First-principles data

compound, case, functional, remark, ¹⁷⁷Hf isotropic hyperfine parameter a_iso [MHz], ¹⁷⁷Hf anisotropic hyperfine parameter b (A∥ = a + 2b) [MHz]
baddeleyite-type HfO₂, "N-Zr pair (N_O–Zr_Hf), charge 0, spin 1/2, on the O site with 3 Hf at a mean 2.08 Å, about C1 symmetry, nucleus: Hf with 6 O at 2.06 to 2.26 Å and 1 N at 2.11 Å, 2.11 Å from the atom with the most spin", r2SCAN on HSE06 geometries, this charge is never the stable one; the isotropic part lacks core polarization, -25.4, 1.55